Within r²SCAN+rVV10, a LiMgPdSn(110) slab (space group F-43m) is found to have a WF of 3.54 eV.
a Be2ThN2(11-22) slab (space group P-3m1) was studied in r²SCAN, where its WF equals 2.68 eV.
Within GGA-PBE, the (001) surface of KNi2S2 (space group I4/mmm) is found to have a WF of 1.33 eV.
a ZrAsS(100) slab (space group P4/nmm) was studied in r²SCAN+rVV10, where its WF equals 4.45 eV.
a Ba2Pt2SiAs(100) slab (space group P21) was studied in r²SCAN, where its WF equals 2.94 eV.
Within r²SCAN, a HfPtGe(210) slab (space group Pnma) is found to have a WF of 4.42 eV.
The (111) surface of Zr3In (space group Pm-3m) was studied in GGA-PBE, where its WF equals 4.10 eV.
Within GGA-PBE, a CsCl-type LaZn(111) slab (space group Pm-3m) is found to have a WF of 2.92 eV.